Computed values

## clean (10-10) surface of AlN following HF adsorption to a coverage of 3.2 molecules/nm², simulation cell with a 0.93 nm² cross-section parallel to the surface
r2SCAN+rVV10 results
mean Bader charge before the modification (surface Al bonded to 1 F of the added atoms): 2.43 e
mean Bader charge after the modification (surface Al bonded to 1 F of the added atoms): 2.54 e
mean length of the intact back bonds to N before the modification (surface Al bonded to 1 F of the added atoms): 1.810 Å
mean length of the intact back bonds to N after the modification (surface Al bonded to 1 F of the added atoms): 1.886 Å